Task: estimate the DFT-PBE result for a (11-20)-oriented surface of PbSiGe2 [R3m] (8.3-Å-thick slab) (remark: doubtful: it includes the strain energy of another functional's geometry).
Answer: surface energy per unit area 0.54 J/m^2

Q: What does DFT-PBE give for a (11-20)-oriented surface of yttrium oxyselenide [P-3m1] (5.8-Å-thick slab)?
A: The surface energy per unit area is 1.02 J/m^2.

Q: What does PBE+D3(BJ) give for a (100)-oriented surface of ordered Ge0.5Si0.5O2 [Pmn21] (7.0-Å-thick slab) (remark: doubtful: it includes the strain energy of another functional's geometry)?
A: The surface energy per unit area is 2.57 J/m^2.

Task: estimate the DFT-PBEsol result for a (10-10)-oriented surface of ScHfSi [P63/mmc] (4.0-Å-thick slab).
Answer: surface energy per unit area 1.65 J/m^2

Task: estimate the DFT-PBE result for a (101)-oriented surface of NiIn2 [I4/mcm] (10.5-Å-thick slab).
Answer: surface energy per unit area 0.67 J/m^2

Task: estimate the DFT-PBE result for a (110)-oriented surface of bcc indium (13.4-Å-thick slab).
Answer: surface energy per unit area 0.31 J/m^2
In the lab, In (I4/mmm) shows a mean surface energy of 0.63 J/m² (generally measured just below melting point).

Q: What does DFT (LDA) give for the (11-20) surface of InAlSb2 [R3m] (11.1 Å film)?
A: The surface energy per unit area is 0.59 J/m^2.

Task: estimate the DFT-PBE result for the (100) surface of Na5Cl3I2 [C2/m] (12.3 Å film).
Answer: surface energy per unit area 0.22 J/m^2

Task: estimate the MACE-MPA-0 (machine-learned potential) result for the (001) surface of MnWO4 [P2/c] (10.0 Å film).
Answer: surface energy per unit area 1.01 J/m^2

Task: estimate the DFT-r2SCAN result for a (010)-oriented surface of PtNiSi2 [Pmc21] (17.2-Å-thick slab).
Answer: surface energy per unit area 2.19 J/m^2

Task: estimate the WC result for a (11-20)-oriented surface of ordered In0.5Al0.5P0.5Sb0.5 [P3m1] (4.3-Å-thick slab) (remark: doubtful: it includes the strain energy of another functional's geometry).
Answer: surface energy per unit area 0.36 J/m^2

Task: estimate the DFT (LDA) result for a (110)-oriented surface of rock-salt scandium monosulfide (3.6-Å-thick slab) (remark: doubtful: it includes the strain energy of another functional's geometry).
Answer: surface energy per unit area 1.29 J/m^2

Q: What does MACE-MPA-0 (machine-learned potential) give for a (110)-oriented surface of CoNi2Cu3 [Pmmm] (4.1-Å-thick slab)?
A: The surface energy per unit area is 1.64 J/m^2.

Task: estimate the DFT-r2SCAN result for a (100)-oriented surface of rutile vanadium dioxide (6.8-Å-thick slab) (remark: doubtful: it includes the strain energy of another functional's geometry).
Answer: surface energy per unit area 0.86 J/m^2

Q: What does PET-OMat-S (machine-learned potential) give for a (111)-oriented surface of face-centered cubic barium (14.3-Å-thick slab)?
A: The surface energy per unit area is 0.18 J/m^2.

Q: What does WC give for a (0001)-oriented surface of InC [P63/mmc] (10.0-Å-thick slab)?
A: The surface energy per unit area is 0.52 J/m^2.

Task: estimate the DFT-PBE result for the (11-20) surface of TaNbC2 [P-6m2] (3.7 Å film) (remark: doubtful: it includes the strain energy of another functional's geometry).
Answer: surface energy per unit area 2.12 J/m^2

Task: estimate the PBE+D3 result for the (11-20) surface of Zn2SeTe [R3m] (6.2 Å film) (remark: doubtful: it includes the strain energy of another functional's geometry).
Answer: surface energy per unit area 0.54 J/m^2

Task: estimate the DFT-r2SCAN result for a (100)-oriented surface of TaGa2Al [I-4m2] (7.6-Å-thick slab) (remark: doubtful: it includes the strain energy of another functional's geometry).
Answer: surface energy per unit area 1.89 J/m^2

Task: estimate the SevenNet-l3i5 (machine-learned potential) result for a (11-20)-oriented surface of HfZrCN [R3m] (4.9-Å-thick slab).
Answer: surface energy per unit area 2.93 J/m^2

Task: estimate the EAM (force field) result for a (001)-oriented surface of silver (6.1-Å-thick slab).
Answer: surface energy per unit area 0.94 J/m^2
Experimentally, Ag (Fm-3m) has a mean surface energy of 1.1 J/m² (at the melting point).

Task: estimate the DFT-PBE result for a (11-20)-oriented surface of TaSi3C4 [P3m1] (4.7-Å-thick slab) (remark: doubtful: it includes the strain energy of another functional's geometry).
Answer: surface energy per unit area 2.27 J/m^2

Task: estimate the DFT-PBEsol result for a (11-20)-oriented surface of InBNP [R3m] (8.5-Å-thick slab) (remark: doubtful: it includes the strain energy of another functional's geometry).
Answer: surface energy per unit area 1.12 J/m^2

Q: What does DFT-PBE give for the (001) surface of AuBe [P213] (9.3 Å film) (remark: doubtful: it includes the strain energy of another functional's geometry)?
A: The surface energy per unit area is 1.47 J/m^2.